According to CHGNet 0.3.0 (machine-learned potential), GaInAsSb (space group P3m1) (+1.5% shear strain between [0001] and [1-100]) has an E_strain of 0.007 meV per atom and a shear stress of 0.021 GPa.
According to PBE, Sc5N4P (space group I4/m) (+0.75% biaxial strain in the (001) plane) has a lattice parameter a of 7.443 Å, a cell length c of 4.742 Å, a mass density of 3.941 g/cm3, an average distance from each atom to its closest neighbor of 2.218 Å, a shortest center-to-vertex distance in the P coordination polyhedron of 2.371 Å and a longest center-to-vertex distance in the P coordination polyhedron of 2.528 Å.